DFT results

V₂MoB₆ (P6/mmm) by PET-OMAD-S (machine-learned potential) → bulk modulus B0 261 GPa